We ran HSE06 on r2SCAN geometries on a Ga atom (bonded to 4 O at 1.83 to 1.86 Å) (the higher in coupling of 2 such) in low-density amorphous InGaZnO4 (4.75 g/cm³) (melt-quench model no. 8, without defects) (remark: such values missed their lab check; a learned potential made the glass) and found that its ⁷¹Ga QCC (C_Q) is -7.2 MHz.
When one S atom filling a monovacancy 4.2 Å beneath the Ru(0001) surface is calculated with rev-vdW-DF2 (remark: this method missed its lab check on pure metals), the E_sub (S from H2S(g) − H2(g), Ru to Ru(s)) is 1.79 eV.